O vacancy near the SiO$_2$/Si$_{0.75}$Ge$_{0.25}$(001) interface, with Si$_{0.75}$Ge$_{0.25}$ strained to Si, 0.9 Å into the Si0.75Ge0.25 from interface 1, total charge 0, reaction: Si-Si + HCl → Si-Cl + H-Si
functional: DFT-r2SCAN
remark: one path at one site in one model; an end point may not be fully relaxed; more than one step, with one saddle converged; not checked against measurements
transition-state energy, E$_{TS}$, with the bare neutral site and HCl in the gas phase as the energy zero: 1.05 eV